Computed values

monoclinic Y₆Sb₃AsS₂ (space group C2/m, no. 12) by r²SCAN+rVV10 -> interband contribution to ε_2 at 0.5 eV 1.3, interband contribution to ε_2 at 0.75 eV 1.0, interband contribution to ε_2 at 1 eV 1.4, interband contribution to ε_2 at 1.25 eV 4.4, interband contribution to ε_2 at 1.5 eV 5.2, interband contribution to ε_2 at 2 eV 7.4
trigonal CuAs₂Se (space group P3m1, no. 156) by r²SCAN+rVV10 -> interband contribution to ε_2 at 3 eV 9.6, interband contribution to ε_2 at 5 eV 10
tetragonal Y₂Sc₂Ge₂C (space group I4/mmm, no. 139) by r2SCAN -> interband contribution to ε_2 at 0.5 eV 21, interband contribution to ε_2 at 0.75 eV 19, interband contribution to ε_2 at 1 eV 21, interband contribution to ε_2 at 1.25 eV 18, interband contribution to ε_2 at 1.5 eV 16, interband contribution to ε_2 at 2 eV 19
rhombohedral Ba₂Au₆GaSi₂ (space group R-3m, no. 166) by r2SCAN -> interband contribution to ε_2 at 3 eV 6.9, interband contribution to ε_2 at 5 eV 5.5